Simulation summary

Compound & Symmetry & Case & Functional & Remark & Electron effective mass m* [mₑ] \\
\hline
ordered Sn$_{0.75}$Si$_{0.25}$O$_{2}$ & R$\bar{3}$ & - & GGA-PBE & - & 0.18 \\
TaNb2VO10 & Pm & +2% uniaxial strain along [010] & r²SCAN & - & 2.36 \\
KLaO$_{2}$ & R$\bar{3}$m & (10$\bar{1}$0) biaxial strain, ε = +2.4% & GGA-PBEsol & doubtful & 0.81 \\
Rb$_{2}$BiNbO$_{6}$ & Fm$\bar{3}$m & - & rSCAN & - & 0.23 \\
InGaO$_{3}$ II & - & P = 6 GPa & GGA-PBEsol & - & 0.20 \\
ordered Ga$_{0.5}$Al$_{0.5}$As & P3m1 & same cell size and shape as GaAlP$_{2}$ & GLLB-SC & - & 0.33 \\
KInP$_{2}$S$_{7}$ & C2 & (001) biaxial strain, ε = -0.75% & GGA-PBEsol & - & 1.22 \\
ordered Sn$_{0.5}$Ge$_{0.5}$Se & - & sheet, both in-plane lattice constants changed by +1% & PBEsol+SOC & - & 0.18 \\
ordered In$_{0.2}$Al$_{0.8}$N & R$\bar{3}$m & - & AM05 & - & 0.49 \\
CaPbTe$_{2}$ & P4/mmm & - & TPSS & - & 0.14 \\
Sn$_{2}$SbS$_{2}$Br$_{3}$ & Cmc2$_{1}$ & - & TASK & - & 0.43 \\
ordered GaSe$_{0.25}$S$_{0.75}$ & Pm & - & GGA-PBEsol & doubtful & 0.36 \\
antiperovskite Ca$_{3}$NBi & - & - & GGA-PBEsol & - & 0.12 \\
ordered AlP$_{0.25}$As$_{0.5}$Sb$_{0.25}$ & Pm & under uniaxial strain of +2.4% in the [001] direction & LAK & - & 0.32 \\
ScPb$_{2}$NbO$_{6}$ & Pmm2 & - & mBJ & doubtful & 1.17 \\
NaLaHfSnO$_{6}$ & I$\bar{4}$ & under uniaxial strain of -0.8% in the [110] direction & MS2 & - & 0.64 \\
ZnSiN$_{2}$ & R3m & P = 10 GPa & PBE+D3(BJ) & - & 0.44 \\
NaAgCl2 & P3m1 & - & vdW-DF2 & - & 0.43 \\
ScGaAlN$_{3}$ & I4mm & - & mBJ & doubtful & 0.41 \\
Sc2Se3 & R-3m & - & r²SCAN+rVV10 & - & 0.55 \\
RbSbF6 & R-3 & -2.4% biaxial strain in the (10-10) plane & GGA-PBEsol & - & 0.85 \\
zincblende SnC & F$\bar{4}$3m & - & SCAN & - & 0.08 \\
ordered Mg$_{0.2}$Zn$_{0.8}$O & I$\bar{4}$m2 & - & AM05 & - & 0.20 \\
ordered W$_{0.5}$Mo$_{0.5}$S$_{2}$ & P$\bar{6}$m2 & (0001) biaxial strain, ε = +1.5% & PBE+D3(BJ) & - & 0.64 \\